Calculated properties

formula & symmetry & functional & result \\
\hline
Zr$_2$Ti$_2$C$_3$ & C2/m & HSEsol & density of states N(E) averaged over approximately E$_F$ ± 0.2 eV 0.304 states/eV per atom \\
ZrPbO4 & I41md & MACE-MPA-0+D3(BJ) (machine-learned potential) & volume 13.8 Å^3/atom \\